1. Ba2LaUO6 (space group Fm-3m): r2SCAN+U ΔHf -3.5 eV per atom
2. CsRb2Au3Bi2 (space group R3m): r2SCAN+rVV10 bulk elastic modulus 19 GPa
3. Cs6PtSeI2 (space group P4mm), species: Cs, start: crystal: r2SCAN+rVV10 relative mass loss Δm/m0 for the first Cs removal step 13.4 %
4. Tl2Zr(BO3)2 (space group R-3m): r2SCAN+rVV10 ρ 6.68 g cm⁻³, energy relative to competing phases 0 meV per atom, E_coh 6.15 eV per atom
5. MnFeO3 (space group Cc), double counting: following, kelvin: 600: PBEsol+DMFT at 600 K, paramagnetic energy gap from paramagnetic DMFT 1.2 eV, largest persistent on-site moment along one axis in the paramagnetic DMFT solution 4.7 μ_B, maximum DMFT instantaneous local moment √⟨m_z²⟩ 4.74 μ_B
6. Li5BiI2 (space group R3m): r2SCAN+rVV10 ΔHf -0.9 eV per atom
7. LuZrIrZn (space group P4/nmm): r2SCAN average volume per atom 19 Å^3/atom
8. Tl3InCl6 (space group C2/m): HSEsol net magnetic moment μ 0.0 μB/atom
9. Tl2HgTiSe4 (space group I-42m): r2SCAN with spin-orbit coupling valley splitting at the valence band maximum (r2SCAN) 0.000 meV
10. Sb2Se2S (space group P21/m): r2SCAN+rVV10 ΔHf -0.3 eV per atom
11. Cs2AgCl4 (space group P4/mmm): HSEsol computed minimum direct band gap 1.72 eV, ρ 3.27 g cm⁻³, energy relative to competing phases 10 meV per atom
12. Na4NiO4 (space group P-1): r2SCAN ρ 2.96 g cm⁻³, E_coh 3.59 eV per atom
13. MnAl5(PO4)6 (space group F222): r2SCAN ρ 1.46 g cm⁻³, energy relative to competing phases 47 meV per atom, E_coh 5.77 eV per atom
14. tetragonal BiOI: r2SCANh computed minimum direct band gap 2.74 eV, computed Eg (with SOC) 2.00 eV, ρ 7.63 g cm⁻³, energy relative to competing phases -20 meV per atom [experiment: smallest direct gap = 1.94 eV (298 K, optical absorption), band gap = 1.7 eV (matlockite, approximate value), density = 7.92 g/cm³]
15. SrTcN3 (space group C2/c): HSE06 computed minimum direct band gap 2.61 eV
16. SrCaRh4As4 (space group P4/mmm): r2SCAN net magnetic moment μ 0.0 μB/atom
17. CoFeCr4S8 (space group F-43m): r2SCAN ΔHf -0.9 eV per atom
18. TaVO4 (space group P21/c): r2SCAN+rVV10 net magnetic moment μ 0.0 μB/atom
19. Cu3SiBS5 (space group P1): r2SCAN+rVV10 ΔHf -0.5 eV per atom
20. Mn3Cr2S6 (space group P-3m1): r2SCAN+rVV10 (remark: the magnetic order is undecided) largest atom-resolved magnetic moment 4.27 μ_B, net magnetization 0.67 T, E(lowest non-FM order) − E(FM) -50 meV per magnetic atom
21. Rb2RhF6 (space group P-3m1): r2SCAN ΔHf -2.5 eV per atom
22. ZrPdH3 (space group Cmcm): r2SCAN ΔHf -0.5 eV per atom
23. NH4WCl4 (space group C2): r2SCAN+rVV10 largest atom-resolved magnetic moment 1.12 μ_B, net magnetization 0.00 T, E(lowest non-FM order) − E(FM) -123 meV per magnetic atom
24. Hg3AsSeBr (space group P3): r2SCAN+rVV10 ΔHf -0.2 eV per atom